Computed values

PBE0-D3(BJ)/SMD//B3LYP-D4 predicts that H3PO4 attack on a ZrF3-OZr(OH)3 cluster representing ZrO2 with Zr–O bond rupture in aqueous medium (1 M etchant, 3 more waters treated explicitly, bond from the metal to the incoming group forms first) (remark: this method missed its lab check; includes the metal's uptake of water; the metal may hold too few waters; forms with a further bridge, which can be much lower, were left out) has a ΔG_RC relative to isolated reactants (T = 25 °C) of -78.4 kJ/mol, a free energy of the Zr–O bond-forming transition state TS1 relative to the isolated reactants at 25 °C of -57.5 kJ/mol, a G(first intermediate) − G(separated reactants) at 25 °C (intermediate with the bond intact and a new non-water group on the metal) of -108.5 kJ/mol, a TS2 free energy vs. free reactants (2 H transfers, 25 °C) of -79.3 kJ/mol, a ΔG(separated reactants → Int2) at 25 °C, with the bond still intact and a new ligand other than water on the metal of -108.7 kJ/mol and a G_rel of the 3rd TS (Zr-O bond-forming step, T = 25 °C, zero at separated reactants) of -81.1 kJ/mol.